{"formula": "gaseous Si(SiH3)F2", "case": "name: difluoro(silyl)silicon", "xc": "binary-encounter-Bethe (BEB) theory on G0W0 levels//ωB97X-D3(BJ)", "remark": "not checked against measurements", "electron-impact TICS at 10 eV [Å²]": 0.124, "electron-impact TICS at 12 eV [Å²]": 0.333, "electron-impact TICS at 15 eV [Å²]": 1.12, "electron-impact TICS at 20 eV [Å²]": 3.09, "electron-impact TICS at 30 eV [Å²]": 6.23, "electron-impact TICS at 50 eV [Å²]": 8.71}
{"formula": "gaseous GaMe2(iPr)", "case": "name: isopropyldimethylgallium", "xc": "binary-encounter-Bethe (BEB) theory on G0W0 levels//ωB97X-D3(BJ)", "remark": "not checked against measurements", "electron-impact TICS at 10 eV [Å²]": 0.188, "electron-impact TICS at 12 eV [Å²]": 0.766, "electron-impact TICS at 15 eV [Å²]": 2.70, "electron-impact TICS at 20 eV [Å²]": 7.17, "electron-impact TICS at 30 eV [Å²]": 13.3, "electron-impact TICS at 50 eV [Å²]": 18.1}
{"formula": "gaseous AsMe2Ph", "case": "name: dimethyl(phenyl)arsine", "xc": "binary-encounter-Bethe (BEB) theory on Hartree-Fock orbitals with an ωB97M-V threshold", "remark": "not checked against measurements", "electron-impact TICS at 10 eV [Å²]": 0.670, "electron-impact TICS at 12 eV [Å²]": 1.91, "electron-impact TICS at 15 eV [Å²]": 4.21}
{"formula": "gaseous dioxane", "case": "name: 1,4-dioxane", "xc": "binary-encounter-Bethe (BEB) theory on G0W0 levels//ωB97X-D3(BJ)", "remark": "not checked against measurements", "electron-impact TICS at 10 eV [Å²]": 0.0397, "electron-impact TICS at 12 eV [Å²]": 0.350, "electron-impact TICS at 15 eV [Å²]": 1.40, "electron-impact TICS at 20 eV [Å²]": 4.11, "electron-impact TICS at 30 eV [Å²]": 8.63, "electron-impact TICS at 50 eV [Å²]": 12.7}
{"formula": "gaseous SeCl(NiPr2)", "case": "name: chloro(diisopropylamido)selenium", "xc": "binary-encounter-Bethe (BEB) theory on G0W0 levels//ωB97X-D3(BJ)", "remark": "not checked against measurements", "electron-impact TICS at 10 eV [Å²]": 0.452, "electron-impact TICS at 12 eV [Å²]": 1.38, "electron-impact TICS at 15 eV [Å²]": 4.37, "electron-impact TICS at 20 eV [Å²]": 10.7, "electron-impact TICS at 30 eV [Å²]": 19.7, "electron-impact TICS at 50 eV [Å²]": 26.6}
{"formula": "gaseous InH(OMe)", "case": "name: hydrido(methoxo)indium", "xc": "binary-encounter-Bethe (BEB) theory on G0W0 levels//ωB97X-D3(BJ)", "remark": "not checked against measurements", "electron-impact TICS at 10 eV [Å²]": 0.263, "electron-impact TICS at 12 eV [Å²]": 0.866, "electron-impact TICS at 15 eV [Å²]": 1.95, "electron-impact TICS at 20 eV [Å²]": 4.02, "electron-impact TICS at 30 eV [Å²]": 6.85, "electron-impact TICS at 50 eV [Å²]": 9.41}
{"formula": "gaseous PPhCl2", "case": "name: dichloro(phenyl)phosphine", "xc": "binary-encounter-Bethe (BEB) theory on G0W0 levels//ωB97X-D3(BJ)", "remark": "not checked against measurements", "electron-impact TICS at 10 eV [Å²]": 0.141, "electron-impact TICS at 12 eV [Å²]": 1.18, "electron-impact TICS at 15 eV [Å²]": 4.03, "electron-impact TICS at 20 eV [Å²]": 9.48, "electron-impact TICS at 30 eV [Å²]": 17.1, "electron-impact TICS at 50 eV [Å²]": 23.0}
{"formula": "gaseous SiMeCl", "case": "name: chloro(methyl)silicon", "xc": "binary-encounter-Bethe (BEB) theory on G0W0 levels//ωB97X-D3(BJ)", "remark": "not checked against measurements", "electron-impact TICS at 10 eV [Å²]": 0.195, "electron-impact TICS at 12 eV [Å²]": 0.645, "electron-impact TICS at 15 eV [Å²]": 2.00, "electron-impact TICS at 20 eV [Å²]": 4.61, "electron-impact TICS at 30 eV [Å²]": 7.91, "electron-impact TICS at 50 eV [Å²]": 10.2}